DFT results

formula & symmetry & theory & result \\
\hline
indium aluminum telluride (InAlTe$_{3}$) & Cmc2$_{1}$ & MACE-MPA-0+D3(BJ) (machine-learned potential) & G$_{H}$ 8.55 GPa; VRH-averaged elastic modulus E 22.93 GPa; maximum zone-centre vibrational frequency of the computational cell 322.3 cm⁻¹; ν$_{VRH}$ 0.341 \\
Sr4Zn2As2BiSb & Cm & PBEsol & G$_{H}$ 25.21 GPa; VRH-averaged elastic modulus E 61.57 GPa; maximum zone-centre vibrational frequency of the computational cell 222.7 cm⁻¹; ΔH$_{mix}$ relative to Sr$_{2}$ZnAsBi (Cmc21) and Sr$_{2}$ZnAsSb (Cmc21) 0.699 meV atom⁻¹; ν$_{VRH}$ 0.221; polycrystalline P-wave velocity 3.611 km s⁻¹ \\
scandium indium gallium nitride (ScIn$_{2}$Ga$_{3}$N$_{6}$) & P3m1 & PBEsol & G$_{H}$ 65.81 GPa; VRH-averaged elastic modulus E 173.2 GPa; elastic tensor component C$_{11}$ 252.7 GPa; elastic tensor component C$_{12}$ 109.8 GPa \\
ordered Cd$_{0.25}$Hg$_{0.75}$Se & I$\bar{4}$2m & r2SCAN & G$_{H}$ 13.67 GPa; VRH-averaged elastic modulus E 37.62 GPa; elastic tensor component C$_{11}$ 60.02 GPa; elastic tensor component C$_{12}$ 45.49 GPa; elastic tensor component C$_{13}$ 45.55 GPa; elastic tensor component C$_{33}$ 60.10 GPa \\
GeMg$_{2}$O$_{8}$Si$_{2}$ & C2/m & SevenNet-l3i5 (machine-learned potential) & G$_{H}$ 69.83 GPa; VRH-averaged elastic modulus E 172.1 GPa; maximum zone-centre vibrational frequency of the computational cell 1005 cm⁻¹; ν$_{VRH}$ 0.232; polycrystalline P-wave velocity 7.457 km s⁻¹; v$_{t}$ (polycrystal) 4.403 km s⁻¹ \\
rubidium vanadium nitride (RbVN$_{2}$) & Fd$\bar{3}$m & PET-MAD-S 1.6 (machine-learned potential) & G$_{H}$ 40.88 GPa; VRH-averaged elastic modulus E 109.5 GPa; elastic tensor component C$_{11}$ 143.8 GPa; elastic tensor component C$_{12}$ 99.19 GPa; elastic tensor component C$_{44}$ 61.30 GPa; ν$_{VRH}$ 0.340 \\
Ca2AlTaO6 & P21/c & SevenNet-l3i5 (machine-learned potential) & G$_{H}$ 92.33 GPa; VRH-averaged elastic modulus E 236.2 GPa; ν$_{VRH}$ 0.279; polycrystalline P-wave velocity 7.337 km s⁻¹; v$_{t}$ (polycrystal) 4.062 km s⁻¹; Debye temperature from elastic wave velocities 598.7 K \\
TiTa2Si6 & C222 & PET-MAD-S 1.6 (machine-learned potential) & G$_{H}$ 133.5 GPa; VRH-averaged elastic modulus E 310.9 GPa; maximum zone-centre vibrational frequency of the computational cell 385.3 cm⁻¹; ν$_{VRH}$ 0.165; polycrystalline P-wave velocity 6.630 km s⁻¹; v$_{t}$ (polycrystal) 4.200 km s⁻¹ \\
strontium iron nitride (SrFeN$_{2}$) & P2$_{1}$/c & PET-OMat-S (machine-learned potential) & G$_{H}$ 28.65 GPa; VRH-averaged elastic modulus E 77.62 GPa; ν$_{VRH}$ 0.354; polycrystalline P-wave velocity 5.088 km s⁻¹; v$_{t}$ (polycrystal) 2.416 km s⁻¹; Debye temperature from elastic wave velocities 331.8 K \\
intermetallic Nb$_{6}$MoCr & I4/mmm & SevenNet-0 (machine-learned potential) & G$_{H}$ 10.30 GPa; VRH-averaged elastic modulus E 30.37 GPa; elastic tensor component C$_{11}$ 215.5 GPa; elastic tensor component C$_{12}$ 209.4 GPa; elastic tensor component C$_{13}$ 172.9 GPa; elastic tensor component C$_{33}$ 222.9 GPa \\
CsK3Ac4Cl16 & R-3m & PET-MAD-S 1.6 (machine-learned potential) & G$_{H}$ 10.54 GPa; VRH-averaged elastic modulus E 27.95 GPa; maximum zone-centre vibrational frequency of the computational cell 228.0 cm⁻¹; ΔH$_{mix}$ relative to KAcCl$_{4}$ (Fd$\bar{3}$m) and CsAcCl$_{4}$ (Fd$\bar{3}$m) 0.053 meV atom⁻¹; ν$_{VRH}$ 0.326; polycrystalline P-wave velocity 3.303 km s⁻¹ \\
ordered In$_{0.8}$Ga$_{0.2}$As & I$\bar{4}$ & PBEsol & G$_{H}$ 28.74 GPa; VRH-averaged elastic modulus E 74.00 GPa; elastic tensor component C$_{11}$ 90.06 GPa; elastic tensor component C$_{12}$ 38.39 GPa; elastic tensor component C$_{13}$ 45.31 GPa; elastic tensor component C$_{33}$ 83.66 GPa \\